Task: estimate the DFT-LDA result for a sheet of WMo2S6 [Cm] (4 layers).
Answer: mean electron effective mass 0.40 m_e

Task: estimate the HSE06 hybrid DFT result for Al₂Li₂SeS₃ [C2].
Answer: mean electron effective mass 0.41 m_e

Task: estimate the SCAN+rVV10 result for Mg₄N₂HF [Imma].
Answer: mean electron effective mass 0.71 m_e

Q: What does r2SCAN meta-GGA give for Au₂SrSiTe₃Se [P1]?
A: The mean electron effective mass is 0.47 m_e.